Simulation summary

Crystal, Case, Method, Remark, ¹⁷O NMR quadrupolar coupling parameter C_Q [MHz]
amorphous-phase InGaZnO4, "O atom (bonded to 1 Ga and 3 Zn; to 1 Ga and 2 Zn without the defect; 3.89 Å from the defect) at interstitial H (charge +1; as a hydroxyl; nearest metals Zn at 2.3 Å, Zn at 2.3 Å, Zn at 2.5 Å, In at 2.6 Å and Ga at 2.9 Å)", HSE06 on r2SCAN geometries, such values missed their lab check; a learned potential made the glass, 3.60